First-principles data

Compound, Space group, System, Method, Remark, log₁₀ solubility of N (N/host atomic ratio) at 100 °C, log₁₀ solubility of N (N/host atomic ratio) at 400 °C, log₁₀ solubility of N (N/host atomic ratio) at 800 °C
WSi2, No. 139, "nitrogen in an interstitial position (N_i), 1 bar N2 atmosphere, in the absence of compound formation", r2SCAN, not checked against measurements, -48.2, -28.8, -19.7
WC, P-6m2, "interstitial N, N takes a site of C and pushes that atom out, under 1 bar each of NH3 and H2, if no compound forms", RPBE on rescaled r²SCAN geometries, not checked against measurements, -62.6, -34.3, -21.1
Ag, Fm-3m, "interstitial N, under 1 bar each of NH3 and H2, if no compound forms", RPBE on rescaled r²SCAN geometries, the same calculation in r2SCAN missed its lab check on heats of solution, -52.6, -28.4, -17.0